Computed values

Within DFT (PBEsol), MnCr3Al2B4 [Cm] is found to have an avg. distance from Mn to its 6 NNs of 2.147 Å and an avg. distance from Cr to its 6 NNs of 2.148 Å.